First-principles data

monoclinic HfO2 [P21/c], interstitial Cu, charge 0, spin 1/2, about C1 symmetry, nucleus: Hf with 7 O at 2.08 to 2.30 Å and 1 Cu at 2.57 Å, 2.57 Å from the atom with the most spin / HSE06 (remark: this charge is never the stable one) / atomic spin population (Voronoi partitioning): 0.157 electrons / atomic s spin population ρ_s (PAW sphere): 0.002 electrons / p-projected spin magnetization within the atom's PAW sphere: 0.004 electrons / d-projected spin magnetization within the atom's PAW sphere: 0.140 electrons
c-Si, Sn-vacancy complex, charge 0, spin 1, about D3d symmetry, nucleus: Sn with 6 Si at 2.86 Å, part of the defect, 2.86 Å from the atom with the most spin / PBEsol on HSE06 geometries (remark: the ground state is unsure) / atomic spin population (Voronoi partitioning): 0.028 electrons
HfZrO4 [Pc], interstitial O, polar orthorhombic phase, Hf and Zr in alternate (001) planes, charge +1, spin 1/2, about C1 symmetry, nucleus: Hf with 7 O at 2.04 to 2.22 Å, 2.14 Å from the atom with the most spin / r2SCAN on HSE06 geometries (remark: this charge is never the stable one) / atomic spin population (Voronoi partitioning): -0.003 electrons
hexagonal La2O3, F dopant on an O site, charge 0, spin 1/2, on the O site with 6 La at a mean 2.73 Å, about C3v symmetry, nucleus: La with 7 O at 2.33 to 2.75 Å, 3.86 Å from the atom with the most spin, mean of 3 alike / HSE06 (remark: this charge is never the stable one; the defect's images may have set the spin's place) / atomic spin population (Voronoi partitioning): 0.006 electrons / d-projected spin magnetization within the atom's PAW sphere: 0.003 electrons / atomic f spin population ρ_f (PAW sphere): 0.002 electrons
beta-N4Si3, Al dopant on a Si site paired with O in an interstitial position, charge 0, spin 1/2, about C1 symmetry, nucleus: Si with 4 N at 1.72 to 1.74 Å, 3.07 Å from the atom with the most spin / r2SCAN on HSE06 geometries / atomic spin population (Voronoi partitioning): 0.000 electrons
4H-CSi, P dopant on a Si site paired with the Si vacancy, 4H polytype, charge -1, spin 1, on the hexagonal site of Si and the quasi-cubic site of Si, about Cs symmetry, nucleus: P with 4 C at 1.69 to 1.86 Å, part of the defect, 3.73 Å from the atom with the most spin / PBEsol on HSE06 geometries / atomic spin population (Voronoi partitioning): 0.000 electrons
wurtzite GaN [P63mc], Al on Ga's site next to a vacancy of Ga, charge 0, spin 3/2, about Cs symmetry, nucleus: Ga with 4 N at 1.91 to 1.96 Å, 3.83 Å from the atom with the most spin, mean of 2 alike / HSE06 / atomic spin population (Voronoi partitioning): -0.005 electrons / atomic s spin population ρ_s (PAW sphere): -0.005 electrons / p-projected spin magnetization within the atom's PAW sphere: -0.008 electrons / d-projected spin magnetization within the atom's PAW sphere: 0.008 electrons
GaInO4Zn [P2/m, No. 10], F dopant on an O site paired with a N dopant on an O site, Ga and Zn ordered in rows, charge +1, spin 1/2, on the O site with 2 Ga and 2 Zn at a mean 2.03 Å and the O site with 3 In and 1 Zn at a mean 2.12 Å, about Cs symmetry, nucleus: F with 1 Zn at 2.20 Å and 3 In at 2.29 to 2.30 Å, part of the defect, 2.86 Å from the atom with the most spin / r2SCAN on HSE06 geometries / atomic spin population (Voronoi partitioning): 0.007 electrons
α-quartz O2Si [P3_221, No. 154], F dopant on an O site paired with F in an interstitial position, charge -1, spin 1/2, about C1 symmetry, nucleus: Si with 3 O at 1.63 to 1.65 Å, with the most spin / DD-PBE0 on HSE06 geometries (remark: this charge is never the stable one) / atomic spin population (Voronoi partitioning): 0.581 electrons